Simulation summary

amorphous InGaZnO_x (In/Ga/Zn molar ratio 1/1/2), O atom (of those within 4 Å) whose 1s level changes most at an O vacancy (charge +2) / r2SCAN with a full core hole (remark: such values missed their lab check; a learned potential made the glass; some sites aren't minima in HSE06; most sites include a lasting rearrangement of the glass) / photon energy at which the O K-edge absorption cross-section rises to 0.25 Mb (mean of 16 sites, 1 eV broadening, calibrated on the experimental ZnO peak): 531.78 eV / min E_onset of the O K edge (16 sites, σ_abs = 0.25 Mb, broadening 1 eV, aligned to exp. ZnO peak): 530.92 eV / 16-site maximum of the O K-shell photoabsorption threshold E_th (0.25 Mb crossing, 1 eV smearing, calibrated to the experimental ZnO peak position): 532.76 eV / spread (1 s.d.) of the X-ray absorption onset at the oxygen K edge among 16 sites: 0.52 eV / centre of gravity of the oxygen K-edge absorption spectrum over 528–548 eV, with 1 eV broadening and calibration to the measured peak of ZnO, averaged across 16 sites: 538.44 eV / centre of gravity of the oxygen K-edge X-ray absorption from 528 to 548 eV, with 1 eV broadening and the energy scale set by the measured ZnO peak, smallest of 16 site values: 538.04 eV
a-In-Zn-O (cation ratio In:Zn = 1:1), O atom (neighbours Zn at 2.00 Å (which has 4 O), Zn at 2.06 Å (4 O), In at 2.16 Å (6 O), In at 2.32 Å (5 O)), sample 2, generated by quenching, no defect introduced, smeared by 1 eV, energy axis anchored to the peak position measured for ZnO / r2SCAN with a full core hole (remark: such values missed their lab check; a learned potential made the glass) / rising-edge energy at 0.25 Mb in the O K-edge absorption spectrum: 531.46 eV / centre of gravity of the oxygen K-edge X-ray absorption spectrum over 528–548 eV: 538.17 eV / 1st peak energy in O K-XANES (of 3 peaks): 533.7 eV / O K-edge NEXAFS peak energy (2nd peak out of 3): 536.4 eV / O K-edge absorption peak energy (3rd of 3 peaks): 540.1 eV